Task: estimate the DFT-PBEsol result for Fe3Ni in Pm-3m (lattice fixed to that of Fe3Pt).
Answer: net magnetic moment μ 2.2 μB per atom

Task: estimate the rSCAN result for CSiSnTi in Pmm2.
Answer: net magnetic moment μ 0.4 μB per atom

Q: What does DFT-PBE give for Co4FeSi4Zr18 in Pm?
A: The net magnetic moment μ is 0.0 μB per atom.

Task: estimate the revPBE result for NiPd in Pmmn (alternating spin-up and spin-down (110) planes).
Answer: net magnetic moment μ 0.0 μB per atom

Task: estimate the PBE+D3(BJ) result for AsClFeZn in Cm (-1.2% (001) biaxial strain).
Answer: net magnetic moment μ 0.0 μB per atom

Q: What does DFT (LDA) give for MgMn6Sn6 in P6/mmm (ferromagnetic configuration)?
A: The net magnetic moment μ is 1.0 μB per atom.

Q: What does LDA (VWN) give for Fe5Mn3 in Cmm2?
A: The net magnetic moment μ is 1.5 μB per atom.

Q: What does DFT-PBE give for MnOTeZn in P3m1 (-2% (0001) biaxial strain)?
A: The net magnetic moment μ is 1.2 μB per atom.